{"compound": "HgSe", "space_group": "Pmmn", "system": "(001) surface, 6.4 Å film", "method": "DFT (r2SCAN)", "remark": "doubtful: it includes the strain energy of another functional's geometry", "surface energy σ [J/m^2]": 0.3}
{"compound": "trigonal Y2ZrZn3", "space_group": "P-3m1", "system": "(10-10) face, 4.2 Å thick", "method": "AM05", "remark": "doubtful: it includes the strain energy of another functional's geometry", "surface energy σ [J/m^2]": 1.6}
{"compound": "HfRuGa", "space_group": "P-62m", "system": "(10-10) surface, 18.2 Å film", "method": "DFT (PBEsol)", "surface energy σ [J/m^2]": 2.5}
{"compound": "cubic V2Al3", "space_group": "P4_132", "system": "(001) face, 6.6 Å thick", "method": "DFT-LDA", "remark": "doubtful: it includes the strain energy of another functional's geometry", "surface energy σ [J/m^2]": 2.0}
{"compound": "rhombohedral Ru6Pt", "space_group": "R-3m", "system": "(10-11) face, 9.3 Å thick", "method": "r²SCAN+SOC", "surface energy σ [J/m^2]": 2.9}
{"compound": "orthorhombic La3PSe2", "space_group": "Immm", "system": "(001) face, 19.2 Å thick", "method": "HSEsol", "remark": "doubtful: it includes the strain energy of another functional's geometry", "surface energy σ [J/m^2]": 0.8}
{"compound": "orthorhombic HfPd8Al2", "space_group": "Immm", "system": "(001) face, 18.2 Å thick", "method": "DFT (r2SCAN)", "surface energy σ [J/m^2]": 1.6}
{"compound": "tetragonal Ir5CoAl4", "space_group": "P4/mmm", "system": "(110) face, 8.4 Å thick", "method": "HISS", "remark": "doubtful: it includes the strain energy of another functional's geometry", "surface energy σ [J/m^2]": 2.8}
{"compound": "monoclinic SrHOBr", "space_group": "C2/m", "system": "(010) face, 10.6 Å thick", "method": "DFT (r2SCAN)", "surface energy σ [J/m^2]": 0.5}
{"compound": "LaAlGe2", "space_group": "Cmcm", "system": "(001) surface, 4.7 Å film", "method": "DFT-LDA", "remark": "doubtful: it includes the strain energy of another functional's geometry", "surface energy σ [J/m^2]": 0.7}
{"compound": "PdAgF4", "space_group": "C2/m", "system": "(100) surface, 3.6 Å film", "method": "DFT (PBEsol)", "surface energy σ [J/m^2]": 0.2}
{"compound": "hexagonal CaMgAl", "space_group": "P-62m", "system": "(10-10) face, 6.8 Å thick", "method": "hybrid DFT (HSE06)", "remark": "doubtful: it includes the strain energy of another functional's geometry", "surface energy σ [J/m^2]": 0.9}